Compound & Symmetry & System & Method & Remark & Result \\
\hline
SiH$_{3}$ on Cp-covered CoSi(100) (mixed Co/Si termination, initially 1.9 Cp ligands per nm²) & - & 1.56 nm² cell & rev-vdW-DF2 & this method missed its lab check on clean surfaces & formation energy relative to SiH$_{4}$(g) and H$_{2}$(g) -1.29 eV \\
pristine Si$_{0.5}$Ge$_{0.5}$(100) with buckled dimers in a p(2×2) arrangement & - & O atom (bonded to H and C, and to Si of the surface) of intact adsorbed EtOH, coverage 0.82 per nm² & r2SCAN ΔSCF on r2SCAN+rVV10 geometries & one random arrangement of the alloy & E$_{B}$(O 1s) (adsorbate-free surface E$_{vac}$ = 0, calibrated to one experimental line) 539.60 eV \\
Nb & Im$\bar{3}$m & Fe_Nb at the 1/2⟨111⟩ edge dislocation, Burgers vector 1/2⟨111⟩, line along ⟨112⟩, glide plane (110), one defect per 8.0 Å of line & PBEsol & - & shortest interatomic distance to Fe at the core 2.39 angstrom; Loewdin partial charge of the iron atom at the dislocation core 0.34 e; distance from the dislocation core center to the most stable site 0.9 angstrom; excess Voronoi cell volume at its preferred segregation site in the solute-free core -3.1 % \\
HfAl$_{3}$ & I4/mmm & unsupported Ø 0.62 nm nanowire with [100] axial orientation, made, D022 structure, 7 atoms per repeat, as Al5Hf2, 300 K, current along the wire & PBEsol on rescaled r2SCAN geometries & not checked against measurements; very sensitive to the Fermi level; run without spin, though it may be magnetic & ballistic-limit conductance (chemical potential shift Δμ = -0.2 eV) 1.26 G₀; ballistic-limit conductance (chemical potential shift Δμ = -0.1 eV) 1.27 G₀; ballistic-limit conductance (chemical potential shift Δμ = +0.1 eV) 3.88 G₀; ballistic-limit conductance (chemical potential shift Δμ = +0.2 eV) 3.77 G₀ \\
AlN & - & v$_{Al}$-B$_{Al}$ complex, charge -1, spin 1, about C1 symmetry, nucleus: Al with 4 N at 1.87 to 1.93 Å, 4.55 Å from the atom with the most spin & HSE06 & the isotropic part lacks core polarization & ²⁷Al principal hyperfine constant A$_{ii}$ (smallest in magnitude) -12.8 MHz; intermediate-magnitude principal value of the ²⁷Al hyperfine tensor -14.0 MHz; ²⁷Al principal hyperfine constant A$_{ii}$ (largest in magnitude) -14.2 MHz \\
reaction Ru(acac)3* → Ru(CH3C(O)CC(CH3)O)(acac)2* + H* on Al-terminated RuAl(100) precovered with 22.3 Ru per nm² & - & 1.61 nm² cell, acac: acetylacetonate & harmonic transition-state theory on RPBE//rev-vdW-DF2 & the search may have missed a lower arrangement of the layer; may be too fast, as any rise to the separated fragments isn't counted & log10 k$_{fwd}$ (s⁻¹) at 200 °C 3.3; log10 k$_{fwd}$ (s⁻¹) at 300 °C 5.1; log10 k$_{fwd}$ (s⁻¹) at 400 °C 6.4; log10 of the fraction of gas-phase collisions with the surface that lead to reaction at 300 °C 0.0 \\
Co(acac)2 adsorbed on Al/Co-terminated CoAl(110) precovered with 4.4 C2H5 per nm² & - & 1.6 nm² cell, acac: acetylacetonate & RPBE//rev-vdW-DF2 & the same calculation in rev-vdW-DF2 missed its lab check on clean surfaces; the program warned about an electronic state; it binds differently on the clean surface & ΔE$_{ads}$ relative to the clean surface (positive = weaker adsorption) 0.36 eV \\
HfSi$_{2}$ & Cmcm & self-supporting film (orientation (001), thickness 0.55 nm), 3 atomic layers & PBEsol on rescaled r2SCAN geometries & - & DOS at E$_{F}$ 0.528 states/(eV atom) \\
aniline adsorbed on bare amorphous Al2O3 & - & coverage 0.90 per nm², intact & rev-vdW-DF2//r2SCAN+rVV10 & not checked against measurements; one small patch, and a learned potential made the glass & adsorption energy, negative when adsorption is favourable -1.62 eV \\
o-HfO$_{2}$ & Pca2$_{1}$ & O$_{i}$-O$_{i}$ complex, charge -1, spin 1/2, about C1 symmetry, nucleus: O with 1 O at 2.01 Å and 3 Hf at 2.05 to 2.47 Å, part of the defect and with the most spin & r2SCAN on HSE06 geometries & this charge is never the stable one; the electron may be partly the host's own & ¹⁷O quadrupolar coupling constant C$_{Q}$ -7.51 MHz; local spin population from Voronoi analysis 0.517 electrons \\
gaseous CuBr2 & - & name: copper dibromide & PBE0-D3(BJ)//ωB97X-D3(BJ) & the double hybrid and the other functionals disagree & adiabatic electron affinity 3.92 eV \\
bare NbN(100) & - & 0.78 nm² cell & rev-vdW-DF2//r2SCAN+rVV10 & - & vacuum level relative to the Fermi level 3.56 eV \\